{"formula": "CoCuIn2", "sg": "Imm2, #44", "xc": "DFT-PBEsol", "net spin moment [μ_B/atom]": 0.05}